When HfRuIrAl in F-43m (-1% uniaxial strain along [111]) is calculated with MACE-MPA-0 (machine-learned potential), the strain energy per atom is 1.507 meV/atom and the stress along the uniaxial loading direction (positive for tension) is -3.151 GPa. We ran r²SCAN on tetragonal Al2CaRu in P4/mmm (fixed CaRuGa2 cell) and found that its avg. NN distance r_NN is 2.735 angstrom and its mean bond length between the Al site and its 5 nearest neighbours is 2.600 angstrom.